Calculated properties

[HSE06+D3] MgTeO3 (space group R-3): cell volume per atom = 14.2 Å³/atom
[r2SCAN] ZrNiCuSi2 (space group P4/nmm): cell volume per atom = 13.9 Å³/atom
[optB86b-vdW] InSnF3 (space group R-3): cell volume per atom = 19.8 Å³/atom
[r2SCAN] ZrNb2B6 (space group P6/mmm): cell volume per atom = 9.6 Å³/atom